Task: estimate the LDA result for SrO:Ba (rock salt, 1 Ba_Sr in 16 f.u.) (stress-free, space group Im-3m, pseudocubic axes a ≤ b ≤ c, single domain at 0 K and fixed strain) (remark: not checked against measurements).
Answer: permittivity between fields of ±1 MV/cm (along c) 20.5, polarization induced by 1 MV/cm (along c) 1.73 μC/cm² and energy density stored at 1 MV/cm (along c) 0.87 J/cm³

Task: estimate the HSE06-D3(BJ)//r2SCAN+rVV10 result for the reaction GeH4(g) → GeH3* + H* (dissociative adsorption; GeH3 goes to the B atom and H to the Ge atom) at the two atoms of one dimer (bare Ge and bare B) on 2×1-reconstructed clean Ge(001) (2.56 nm² cell) (remark: r2SCAN+rVV10 missed its lab check on barriers; a barrierless path may exist; one fragment hasn't reached its own site; other bonds change too; the saddle may be that of another motion).
Answer: reverse barrier 1.00 eV

Q: What does HSE06 give for P42/nmc tetragonal Hf0.75Zr0.25O2 containing 3.12% germanium on the metal sites (stress-free, one quasi-random Hf23Zr8GeO64 cell) (remark: not checked against measurements)?
A: The shortest edge of the pseudocubic cell is 5.058 Å, the middle edge of the pseudocubic cell is 5.058 Å and the longest edge of the pseudocubic cell is 5.193 Å.

Task: estimate the PBEsol result for the band of the bend of OH bonded to two Hf (the 5th highest in wavenumber of 6 such; one mode per cell) on amorphous HfO2 surface model (OH coverage = 6.7 nm⁻²) (1.2 nm² cell) (remark: not checked against measurements; one small patch, and a learned potential made the glass; rough, from few k-points).
Answer: infrared intensity (per cell, summed over both in-plane directions) 84 km/mol